## sphalerite (zinc sulfide), S vacancy, charge 0, atom: S with 4 Zn at 2.26 to 2.36 Å, 3.8 Å from the defect
r²SCAN ΔSCF results
remark: such values missed their lab check, which had only other elements
S 2p XPS chemical shift relative to the defect-free host: 0.21 eV
S 2p initial-state CLS vs. defect-free bulk: 0.22 eV
core-hole screening component of the sulfur 2p XPS chemical shift vs. the defect-free crystal: -0.01 eV